DFT results

Pd₂AlCu (#47), 3:3 superlattice
functional: DFT (r2SCAN)
DOS within ~0.4 eV of EF: 0.265 states/eV per atom

Cr₄BC (#125), 1:1 superlattice
functional: mBEEF
DOS within ~0.4 eV of EF: 0.775 states/eV per atom

BaNiRuGe₂ (#119)
functional: AM05
DOS within ~0.4 eV of EF: 0.408 states/eV per atom

Fe₄Al₃Si (#123)
functional: DFT-LDA
DOS within ~0.4 eV of EF: 1.046 states/eV per atom
spin polarisation near the Fermi level: -28.44 %
largest local spin magnetic moment μ_spin: 0.597 μB

Li₂LaYCu₄P₄ (#164), 1:1 superlattice
functional: DFT (PBEsol)
DOS within ~0.4 eV of EF: 0.103 states/eV per atom

LuNi₂Sb (#194)
functional: DFT (PBEsol)
DOS within ~0.4 eV of EF: 0.594 states/eV per atom

ordered Hf₀.₅Ti₀.₅Nb₂ (#38), 1:1 superlattice
functional: hybrid DFT (HSE06)
DOS within ~0.4 eV of EF: 1.079 states/eV per atom

Sc₂NiPd (#123), 1:1 superlattice
functional: WC+SOC
DOS within ~0.4 eV of EF: 0.711 states/eV per atom